{"formula": "Sn11Si (tin silicide)", "sg": "C2", "xc": "HSE06 hybrid DFT", "remark": "doubtful: two programs disagree under PBEsol", "mixing energy relative to Si and Sn in the P43212 structure [meV atom⁻¹]": 35.41}
{"formula": "intermetallic Mg3La3PdAu2", "sg": "P-62m", "xc": "DFT (PBEsol)", "softest optical mode frequency at q = 0 (negative if unstable) [cm-1]": 65.15}
{"formula": "intermetallic Co2Pt2Ni3", "sg": "R3m", "case": "(11-20) slab, 3.9 Å film", "xc": "PBEsol+DMFT", "largest local d moment surviving at long times in the paramagnet [Bohr magnetons]": 1.789, "instantaneous d-shell moment (maximum over sites) [Bohr magnetons]": 1.964, "mass enhancement factor": 4.328}
{"formula": "TiAlNb2C4 (titanium aluminum niobium carbide)", "sg": "C2/m", "case": "(010) slab, 4.6 Å film", "xc": "r2SCAN+SOC", "surface energy σ [J m-2]": 3.4}
{"formula": "intermetallic Mg5Au3", "sg": "I4/mcm", "xc": "PET-OMat-S (machine-learned potential)", "E_f [eV/atom]": -0.5}
{"formula": "α-Zn3P2", "sg": "P42/nmc", "case": "Se substituting for Zn (site 3 of 3), 1 in 24", "xc": "r2SCAN+SOC", "ΔE_sub [eV]": 1.5}
{"formula": "Rb2PBr5", "case": "slab cut parallel to the (100) plane, about 12 Å thick (on the ordered crystal's own axes)", "xc": "HSE06 hybrid DFT", "computed Eg^dir [eV]": 3.028}
{"formula": "Ga4InAlTe3S3", "sg": "Cm", "xc": "DFT-LDA", "computed band gap [eV]": 1.1}